GeSiCSn [P-4m2]; PET-OMat-S (machine-learned potential); E_f: 0.49 eV per atom
CuAu-ordered In0.5Ga0.5Sb; DFT (LDA); E_f: -0.09 eV per atom
ordered Zr0.25Ti0.75S2 [P-4m2]; DFT-r2SCAN; E_f: -1.42 eV per atom
GeHf2O6 [Immm]; MACE-MPA-0 (machine-learned potential); E_f: -2.80 eV per atom
tantalum niobium tungsten oxide TaNb2WO8 [Cmm2]; DFT-r2SCAN; E_f: -2.62 eV per atom
S2SeZn3 [P3m1], P3m1 site ordering, fraction of unlike pairs = 33%; r2SCAN+D3(BJ) (remark: doubtful: it includes the strain energy of another functional's geometry); E_f: -0.96 eV per atom
nevskite (bismuth monoselenide); r2SCAN+D4 (remark: doubtful: it includes the strain energy of another functional's geometry); E_f: -0.36 eV per atom; vs experimental value: formation enthalpy -44 kJ/mol (298.15 K, solution calorimetry)
NaCl-type lutetium monotelluride; DFT-PBE; E_f: -1.08 eV per atom